Simulation summary

formula  space group  case  observed  functional  result
Nb2Ta13  P4_2/mnm, tetragonal  (310) surface  -  PBEsol  surface energy 2.76 J/m²
BiHgNaSr  P4_2/mmc, tetragonal  -  -  strained cells' stresses (r²SCAN+rVV10)  longitudinal modulus, as AMSET was given it 60 GPa
Al2O5Si  I4_1/amd, tetragonal  temperature: 300  Al2O5Si (sillimanite, Pnma): thermal conductivity 9.1 W/(m K) (dense, approximate)  Boltzmann equation in r²SCAN  mean lattice thermal conductivity at 300 K by the Boltzmann equation in r2SCAN 19.35 W/(m K); lattice thermal conductivity in r2SCAN at 300 K in the worst direction 9.70 W/(m K); ratio of the best direction's lattice thermal conductivity to the worst's at 300 K by the Boltzmann equation in r2SCAN 2.50; mean width of the phonons, as a share of their frequency, at 300 K by the Boltzmann equation in r2SCAN 1.56 %; share of the lattice thermal conductivity that is tunnelling between modes at 300 K by the Boltzmann equation in r2SCAN 5.35 %
PdAl2O4  I-42d  -  -  a learned potential, quasi-harmonic to first order, on a structure that the potential relaxed and DFT didn't  thermal expansion along c at 300 K by a learned potential 1.0 10⁻⁶/K